## bare Ru(0001), HfCl4 adsorbed on a full inhibitor layer of CF3COOH (bound by CF3COOH → C2O2F3* + ½ H2; 6.3 per nm²), 1.57 nm² cell
optB88-vdW//r2SCAN+rVV10 results
remark: not checked against measurements
E_ads of the molecule (negative = bound): -0.45 eV

## amorphous SiO₂ with 4.1×10¹⁴ OH/cm², octylphosphonic acid adsorbed, A = 2.90 nm² per cell
HSE06-D3(BJ)//r2SCAN+rVV10 results
remark: not checked against measurements; one patch of a glass that a learned potential made; the slab has a lower form
E_ads of the molecule (negative = bound): -1.92 eV

## clean Mo(110), MoCl5 adsorbed on a full inhibitor layer of 2,2,6,6-tetramethyl-3,5-heptanedione (enol) (bound by Hthd → C11H19O2* + ½ H2; 1.3 per nm²), less one molecule per cell,, A = 1.54 nm² per cell
rev-vdW-DF2//r2SCAN+rVV10 results
remark: not checked against measurements; its electronic state is in doubt
E_ads of the molecule (negative = bound): -6.73 eV

## amorphous Si3N4 with 4.3 NH2 and 4.3 NH per nm², bis(dimethylamino)dimethylsilane adsorbed, 1.16 nm² cell
rev-vdW-DF2//r2SCAN+rVV10 results
remark: not checked against measurements; one patch of a glass that a learned potential made; the slab has a lower form
E_ads of the molecule (negative = bound): -0.66 eV

## clean TiN(100), tetrakis(dimethylamido)zirconium adsorbed on a full inhibitor layer of bis(dimethylamino)dimethylsilane (bound by SiMe2(NMe2)2 → SiC4H12N* + C2H6N*; 1.1 per nm²), less one molecule per cell,, A = 1.78 nm² per cell
rev-vdW-DF2//r2SCAN+rVV10 results
remark: not checked against measurements; its electronic state is in doubt
E_ads of the molecule (negative = bound): -2.71 eV

## clean W(110), bis(tert-butylimido)bis(dimethylamido)molybdenum adsorbed on a full inhibitor layer of acetic acid (bound by AcOH → C2H3O2* + ½ H2; 7.4 per nm²), less one molecule per cell,, A = 1.48 nm² per cell
rev-vdW-DF2//r2SCAN+rVV10 results
remark: not checked against measurements
E_ads of the molecule (negative = bound): -0.50 eV

## pristine C54-TiSi₂(001), butylphosphonic acid adsorbed, A = 1.57 nm² per cell
RPBE//r2SCAN+rVV10 results
remark: not checked against measurements; the slab has a lower form
E_ads of the molecule (negative = bound): -1.01 eV

## amorphous Al2O3 with 7.2 OH per nm², MoCl5 adsorbed on a full inhibitor layer of CF3COOH (bound by CF3COOH + OH* → C2O2F3* + H2O; 3.6 per nm²), 1.11 nm² cell
rev-vdW-DF2//r2SCAN+rVV10 results
remark: not checked against measurements; includes a rearrangement of the surface; one patch of a glass that a learned potential made; the slab has a lower form
E_ads of the molecule (negative = bound): -0.56 eV

## hydroxylated m-ZrO₂(1̄11) with 4.5 × 10¹⁴ bridging OH/cm², bis(ethylcyclopentadienyl)ruthenium adsorbed on a full inhibitor layer of acetylacetone (enol) (bound by Hacac + OH* → C5H7O2* + H2O; 3.0 per nm²), A = 1.33 nm² per cell
HSE06-D3(BJ)//r2SCAN+rVV10 results
remark: not checked against measurements
E_ads of the molecule (negative = bound): -0.70 eV

## a-MoO₃ with 4.1 OH/nm² (Mo native oxide model), MoCl5 adsorbed on a full inhibitor layer of 3-hexyne (bound by hexyne + H* → C6H11*; 2.7 per nm²), less one molecule per cell,, A = 1.46 nm² per cell
r2SCAN+rVV10 results
remark: not checked against measurements; one patch of a glass that a learned potential made
E_ads of the molecule (negative = bound): -0.91 eV

## amorphous HfO₂ with 6.7×10¹⁴ OH/cm², pyridine adsorbed, A = 1.19 nm² per cell
optB88-vdW//r2SCAN+rVV10 results
remark: not checked against measurements; one patch of a glass that a learned potential made
E_ads of the molecule (negative = bound): -1.40 eV

## bare Cu(111), AlCl3 adsorbed on a full inhibitor layer of butanethiol (bound by BuSH → C4H9S* + ½ H2; 6.1 per nm²), less one molecule per cell,, 1.48 nm² cell
optB88-vdW//r2SCAN+rVV10 results
remark: not checked against measurements; the adsorbed precursor has a lower state, perhaps behind a barrier
E_ads of the molecule (negative = bound): -0.65 eV